crystal & space group & system & functional & remark & result \\
\hline
alpha-AuTi & - & +3.38% shear strain between [110] and [001] & PET-OMat-S (machine-learned potential) & without LO-TO splitting & highest zone-center phonon frequency 280 cm⁻¹ \\
C5Si3Ta2 & P3m1 & -0.75% uniaxial strain along [0001] & rSCAN & - & density of states within about 0.2 eV of the Fermi level 0.275 states/eV per atom \\
Al3AsP2 & I-4m2 & - & Hartree-Fock & - & calculated band gap 7.7 eV \\
HNaS & I4/m & +2.4% biaxial strain in the (001) plane & PBE0 & - & calculated band gap 4.6 eV \\
B2BaO7Sb2 & R32 & - & r²SCAN & - & lowest optical phonon at the zone centre (negative if imaginary) 67.94 cm⁻¹ \\
Co3MnRh2Ti6 & I4mm & - & r²SCAN & doubtful & volume 14 Å³ per atom \\
GeZr & Fm-3m & - & PET-OMAD-S (machine-learned potential) & - & volume 20 Å³ per atom \\
beta-Ge3N4 & P63/m & - & r²SCAN & - & volume 12 Å³ per atom \\
RbS2Sc & R-3m & on the lattice of RbYS2 & DFT-LDA & without LO-TO splitting & highest zone-center phonon frequency 292 cm⁻¹ \\
ordered BaMg0.5Cd0.5Zn2Au2 & C2/m & - & HSE & - & volume 23 Å³ per atom \\
B2CoMo2 & Immm & -0.5% biaxial strain in the (001) plane & HISS & - & density of states within about 0.2 eV of the Fermi level 0.383 states/eV per atom; energy relative to the unstrained cell 1.157 meV/atom; mean in-plane stress, positive in tension -3.767 GPa \\
InSe2Y & R-3m & - & r²SCAN & - & lattice constant a 4.137 Å; lattice constant c 23.16 Å; density 5.249 g/cm³; mean distance to the nearest neighbour 2.979 Å; mean distance from Y to its 6 nearest neighbours 2.878 Å \\